Calculated properties

1. Al₃In₂N₅ in #5, V_N⁰ defect (next to 3 Al and 1 In), 30-atom supercell, elemental reference states: HSE (remark: doubtful: it includes the strain energy of another functional's geometry) ΔEf 4.65 eV
2. As₄HfPd₄Zr₂ in #1, V_Zr⁰ defect (5-fold site), 33-atom supercell, elemental reference states: optB88-vdW (remark: doubtful: it includes the strain energy of another functional's geometry) ΔEf 3.06 eV
3. titanium monotelluride in #129, Ti_Te⁰ defect, 32-atom cell, Ti-rich growth conditions: r²SCAN (remark: doubtful: it includes the strain energy of another functional's geometry) ΔEf 1.16 eV
4. Sc₆Se₅Sn in #12, V_Se⁰ defect (site 1 of 3), 36-atom supercell, elemental reference states: GGA-PBEsol ΔEf 3.74 eV
5. K4CdCl6 in R-3c, neutral Cd interstitial, 44-atom cell, from the pure elements: r²SCAN ΔEf 2.17 eV
6. Au₉Ca₃Sn₂ in #12, Heᵢ⁰ defect, 28-atom supercell, elemental reference states: GGA-PBEsol ΔEf 1.10 eV
7. CsAg3Br6 in P1, neutral Br vacancy (site 6 of 6), 30-atom cell, from the pure elements: HSE (remark: doubtful: it includes the strain energy of another functional's geometry) ΔEf -0.02 eV
8. Ag₃Ga₃Mg in #148, Mgᵢ⁰ defect, 28-atom supercell, elemental reference states: BEEF-vdW (remark: doubtful: it includes the strain energy of another functional's geometry) ΔEf -0.77 eV
9. FNaO₄SZn in #15, V_O⁰ defect (site 2 of 2), 32-atom supercell, elemental reference states: r²SCAN ΔEf 2.99 eV
10. AuCa₂Pd₃ in #166, V_Ca⁰ defect, 24-atom supercell, elemental reference states: GGA-PBEsol ΔEf 2.16 eV
11. CaMg₁₄Zr in #123, Zr_Mg⁰ defect (site 4 of 5), 32-atom supercell, elemental reference states: r2SCAN+rVV10 (remark: doubtful: it includes the strain energy of another functional's geometry) ΔEf 0.22 eV
12. La₂PSr in #8, V_P⁰ defect, 36-atom supercell, elemental reference states: SCAN+rVV10 (remark: doubtful: it includes the strain energy of another functional's geometry) ΔEf 4.32 eV
13. GaInSrZn₂ in #107, Zn_Sr⁰ defect, 25-atom supercell, elemental reference states: r²SCAN ΔEf 3.14 eV
14. Pb₂Se₃Sn₂Te in #47, Te_Sn⁰ defect, 32-atom supercell, elemental reference states: GGA-PBEsol (remark: doubtful) ΔEf 1.26 eV
15. GaIn₅P₆ in #21, V_P⁰ defect (next to 1 Ga and 3 In), 24-atom supercell, elemental reference states: MACE-MPA-0+D3(BJ) (machine-learned potential) ΔEf 1.97 eV
16. Al₂As₂Ga₅Sb₅ in #1, As_Sb⁰ defect (site 2 of 5), 28-atom supercell, elemental reference states: PET-OMAD-S+D3(BJ) (machine-learned potential) ΔEf -0.40 eV